When layered hexagonal (held flat) AlN with Mg on 25% of the cation sites and Ta on 12.5% of the cation sites (clamped to the wurtzite phase's (0001) plane at +3% biaxial strain, one quasi-random Al30Mg12Ta6N48 cell) is calculated with HSE06 on r²SCAN+rVV10 geometries (remark: not checked against measurements), the VBM relative to the wurtzite film's VBM (anion-aligned) is 0.35 eV and the lowest unoccupied level with respect to that of the wurtzite film, using the anions for alignment is -0.81 eV. When an O atom (of a hydroxyl; neighbours Ga at 1.95 Å (which has 5 O), In at 2.09 Å (6 O), In at 2.49 Å (6 O); H at 0.971 Å; 0.97 Å from the defect) at interstitial H (charge +1; as a hydroxyl; nearest metals Ga at 2.5 Å, Ga at 2.6 Å, In at 2.7 Å, In at 3.0 Å and In at 3.0 Å) in amorphous In-Ga oxide (In:Ga = 1:1) is calculated with HSE06 on r²SCAN geometries (remark: such values missed their lab check; a learned potential made the glass), the NQCC C_Q for ¹⁷O is -6.73 MHz and the quadrupolar asymmetry is 0.67.